Calculated properties

Compound & Space group & System & Functional & Remark & Result \\
\hline
diffusion of the pair of substitutional Cl and a vacancy on Ni sites along the Σ5 (310)[001] symmetric tilt grain boundary in CsCl-type NiAl & - & - & RPBE & not checked against measurements; a lower path may exist & activation energy for migration along [001] 1.57 eV; activation energy for migration along [1$\bar{3}$0] 3.14 eV; lowest-direction migration energy relative to bulk -1.01 eV; migration barrier in the easiest direction minus the bulk's, plus the segregation energy -2.96 eV \\
diffusion of the W vacancy along the (103)[010] symmetric tilt grain boundary in C11b WSi2 & - & - & DFT (r2SCAN) & not checked against measurements & activation energy for migration along [010] 4.52 eV; activation energy for migration along [$\bar{3}$01] 7.24 eV; lowest-direction migration energy relative to bulk -1.88 eV; migration barrier in the easiest direction minus the bulk's, plus the segregation energy -2.79 eV \\
α-quartz germanium dioxide & P3$_{1}$21, No. 152 & Pt hopping between interstitial positions, path: the lowest for long-range travel along one line, charge +2 & DFT (r2SCAN) & not checked against measurements & migration barrier 1.04 eV \\
CuAl2 & I4/mcm & V migration by the vacancy mechanism, on Al's site, paired with a vacancy of Al & PBEsol on r2SCAN geometries & not checked against measurements; an upper bound; activation energies built on it missed their lab check & migration barrier within the (110) plane 1.22 eV; upper bound on the 3D migration barrier 2.33 eV; peak energy of the highest impurity–vacancy exchange step, measured from the most strongly bound impurity–vacancy pair 1.18 eV \\